Calculated properties

Crystal	Space group	System	experimental value	Theory	Remark	Result
Nb-Mn-Co-Tl compound NbMnCoTl	F-43m	-	-	SevenNet-l3i5 (machine-learned potential)	not the ground state; without LO-TO splitting	highest zone-center phonon 188 cm⁻¹
Pd-Au compound PdAu3	C2/m	ε_biax = +2.4% in the (100) plane	-	PBE	-	density of states within about 0.2 eV of the Fermi level 0.340 states/eV per atom; mean in-plane stress, positive in tension 3.314 GPa
γ-GaSe	R3m	-1% biaxial strain in the (0001) plane	unstrained GaSe (phase not stated): electron mass = 0.3 m_e (along c, direct-gap conduction band minimum)	r2SCAN	doubtful	electron effective mass 0.33 electron masses
CaPbHf2O6	Amm2	-	-	PBEsol	-	hole mass (harmonic mean over directions) 0.610 m_e
InGa3Al2N6	Cm	+2% uniaxial strain along [010], other dimensions held	-	r2SCAN	-	mean distance to the nearest neighbour 1.944 Å; shortest distance from In to its first shell of neighbours 2.094 Å; longest distance from In to its first shell of neighbours 2.141 Å
SnMgSSe	Pmm2	-	-	PBE	-	volume 24 Å³ per atom
Cl3 Gd4 N1 Se3	P6_3mc	-	-	PBE+U	-	formation energy -2.3 eV per atom
Hf2 I1 P1 Si2	P4mm	-2% [001] uniaxial strain	-	PBEsol	-	density of states within about 0.2 eV of the Fermi level 0.204 states/eV per atom; energy relative to the unstrained cell 1.873 meV/atom; uniaxial stress, positive in tension -1.347 GPa